DFT results

rev-vdW-DF2 predicts that monoclinic TiSiNbGe₃(100) surface (C2) (6.4 Å thin film) (remark: doubtful: it includes the strain energy of another functional's geometry) has a γ_surf of 1.7 J/m². MACE-MPA-0 (machine-learned potential) gives tetragonal ordered Mg₀.₂Cd₀.₄Hg₀.₄Se(100) surface (I4̄m2) (6.5 Å thin film) a γ_surf of 0.3 J/m². OFR2 gives orthorhombic GaAlNAs(110) surface (Pmn2₁) (12.6 Å thin film) (remark: doubtful: it includes the strain energy of another functional's geometry) a γ_surf of 0.9 J/m². HSE gives the (010) surface of Cs2PdTe2 (Immm) (8.2 Å film) a γ_surf of 0.3 J/m². HSEsol gives tetragonal CrCu₈(001) surface (I4/mmm) (5.4 Å thin film) (remark: doubtful: it includes the strain energy of another functional's geometry) a γ_surf of 1.6 J/m². r²SCAN gives the (100) surface of Y4Al2O (I4/mmm) (4.5 Å film) a γ_surf of 1.1 J/m². GGA-PBEsol predicts that tetragonal FeAl₃(001) surface (P4₂/mnm) (15.7 Å thin film) has a γ_surf of 2.3 J/m². PET-MAD-S 1.6 (machine-learned potential) gives the (110) surface of Ti3Ni2 (P4/mmm) (4.2 Å film) a γ_surf of 1.8 J/m². r²SCAN predicts that the (101) surface of Fe5Al4Si (P4/mmm) (5.5 Å film) (remark: doubtful: it includes the strain energy of another functional's geometry) has a γ_surf of 1.9 J/m². PET-OMAD-S (machine-learned potential) gives the (11-20) surface of AgTlO2 (R-3m) (6.9 Å film) a γ_surf of 0.5 J/m². DFT-LDA predicts that orthorhombic Zr₂TiIr₂In₃(010) surface (Amm2) (6.4 Å thin film) (remark: doubtful: it includes the strain energy of another functional's geometry) has a γ_surf of 2.3 J/m². r2SCAN+SOC gives orthorhombic Mg₄La₂PtCu(010) surface (Amm2) (8.7 Å thin film) a γ_surf of 1.0 J/m². r²SCAN predicts that hexagonal Co₃PdNi₂(112̄0) surface (P6̄m2) (7.6 Å thin film) has a γ_surf of 2.1 J/m². GGA-PBEsol predicts that monoclinic Ga₂AlBAs₄(010) surface (Cm) (7.7 Å thin film) has a γ_surf of 0.7 J/m². r²SCAN predicts that cubic Cs₂KIrH₆(110) surface (Fm3̄m) (12.4 Å thin film) has a γ_surf of 0.4 J/m². r2SCAN+SOC gives tetragonal MoIr₂(001) surface (I4₁/amd) (17.3 Å thin film) (remark: doubtful: it includes the strain energy of another functional's geometry) a γ_surf of 3.4 J/m². HSE gives hexagonal Nb₂BAs(112̄0) surface (P6₃/mmc) (8.4 Å thin film) (remark: doubtful: it includes the strain energy of another functional's geometry) a γ_surf of 2.9 J/m². vdW-DF-cx predicts that tetragonal MgHf₂Ni₂(100) surface (P4/mbm) (3.6 Å thin film) (remark: doubtful: it includes the strain energy of another functional's geometry) has a γ_surf of 2.1 J/m². r2SCAN+SOC gives monoclinic ordered In₀.₆Al₀.₄P(010) surface (C2/m) (7.5 Å thin film) (remark: doubtful: it includes the strain energy of another functional's geometry) a γ_surf of 0.7 J/m². MACE-MPA-0 (machine-learned potential) gives tetragonal Sr₃Co₂O₄Cl₂(101) surface (I4/mmm) (11.4 Å thin film) a γ_surf of 0.7 J/m². r²SCAN predicts that monoclinic Sc₂V₂O₇(010) surface (C2/m) (8.9 Å thin film) has a γ_surf of 1.4 J/m². HSE predicts that tetragonal Zr₄PtCu(100) surface (I422) (13.3 Å thin film) (remark: doubtful: it includes the strain energy of another functional's geometry) has a γ_surf of 1.9 J/m². GGA-PBEsol predicts that tetragonal ordered Mg₀.₂Cd₀.₈O(001) surface (I4/m) (4.6 Å thin film) has a γ_surf of 0.7 J/m². PET-OMAD-S (machine-learned potential) predicts that cubic Sc₃Sn(111) surface (Pm3̄m) (5.1 Å thin film) has a γ_surf of 1.2 J/m². r²SCAN predicts that the (001) surface of AmI2 (P21/c) (11.4 Å film) (remark: doubtful: it includes the strain energy of another functional's geometry) has a γ_surf of 0.3 J/m². HSE predicts that monoclinic Sc₂S₃(010) surface (C2/c) (21.7 Å thin film) has a γ_surf of 0.5 J/m². r²SCAN gives the (010) surface of MgBe2S3 (Cc) (5.5 Å film) a γ_surf of 0.7 J/m². N12-SX gives rhombohedral CdS(112̄0) surface (R3m) (4.1 Å thin film) (remark: doubtful: it includes the strain energy of another functional's geometry) a γ_surf of 0.3 J/m². HSE predicts that the (100) surface of SrPdCuGe2 (I-4m2) (4.3 Å film) (remark: doubtful: it includes the strain energy of another functional's geometry) has a γ_surf of 0.9 J/m². optB88-vdW predicts that C54 TiSi₂(110) surface (Fddd) (6.2 Å thin film) (remark: doubtful: it includes the strain energy of another functional's geometry) has a γ_surf of 2.0 J/m². r²SCAN gives tetragonal Ca₃La₄(101) surface (I4/mmm) (11.1 Å thin film) a γ_surf of 0.7 J/m². HISS gives the (100) surface of VPd2 (Immm) (9.4 Å film) (remark: doubtful: it includes the strain energy of another functional's geometry) a γ_surf of 1.8 J/m².